First-principles data

According to r2SCAN meta-GGA, the (110) facet of B2 AlRh [Pm-3m] (top layer AlRh, then AlRh) has a specific surface energy of 2.0 J m-2.
At the r2SCAN with HSE06 band edges level, substitutional Li on the Mg site in BaMgO2 [Cmcm] (remark: further charges may be stable) shows a full width at half maximum of the emission band at 300 K for electron capture at charge 0 of 0.56 eV.
According to r2SCAN meta-GGA, a neutral vacancy on the C sublattice in AlC2Ti3 MAX phase (C-rich) has a formation enthalpy of 2.8 eV.
At the r2SCAN with HSE06 band edges level, a vacancy on the Zn sublattice in ordered inverse spinel O4SnZn2 [P4122] (under growth conditions most conducive to the defect, on the 4a site at (0, 0.22, 0)) shows an E_form at the VBM (q = +2) of 2.79 eV, an E_form at the VBM (q = +1) of 3.47 eV, an E_form at the VBM (q = -1) of 5.14 eV and an E_form at the VBM (q = -2) of 6.63 eV.